Computed values

- free-standing (110) slab of tetragonal (P42/nmc) HfO2 with 6 cation layers, each surface loses 2 O per 26 Å² cell and gains 2 F per O lost, hkl referred to a 3.6 × 3.6 × 5.2 Å cell: HSE06 on r2SCAN+rVV10 geometries (remark: not checked against measurements; it may have no barrier to the lower form; only metastable) surface energy (mean of both faces, relative to the crystal and free HF and H2O at 0 K) -1.41 J/m², energy relative to the bulk monoclinic (P21/c) phase and free HF and H2O at 0 K -226.4 meV per cation, magnitude of the difference between its faces' vacuum levels 0.00 eV
- free-standing (110) slab of tetragonal (P42/nmc) ZrO2 with 6 cation layers, indexed with a = 3.6 Å, b = 3.6 Å, c = 5.2 Å, 1 × (O → NH) per 26 Å² on each surface: r2SCAN+rVV10 (remark: not checked against measurements; it may have no barrier to the lower form; only metastable) surface energy (mean of both faces, relative to the crystal and free NH3 and H2O at 0 K) 2.72 J/m², energy relative to the bulk monoclinic (P21/c) phase and free NH3 and H2O at 0 K 809.8 meV per cation, energy change from the bare film (per O replaced by NH, taking up NH3 and giving off H2O, negative if favorable) 0.965 eV, energy above the lowest structure found for this film 97 meV per cation
- free-standing (100) slab of polar orthorhombic (Pca21) Hf0.5Zr0.5O2 with 8 cation layers, both faces modified, each with 2 × (2 F replacing one O) per 26 Å² cell, Hf and Zr occupying alternate planes, polar along c: one-shot HSE06 on r2SCAN+rVV10 orbitals and geometries (remark: not checked against measurements) surface energy (mean of both faces, relative to the crystal and free HF and H2O at 0 K) -1.09 J/m², energy relative to the bulk monoclinic (P21/c) phase and free HF and H2O at 0 K -150.6 meV per cation, energy of the crystal that it was cut from relative to the bulk monoclinic (P21/c) phase 66.1 meV per cation, energy change from the bare film (per O replaced by 2 F, taking up HF and giving off H2O, negative if favorable) -2.027 eV, change in ionisation energy from the bare film (from the bulk band edge, mean of both faces) 1.51 eV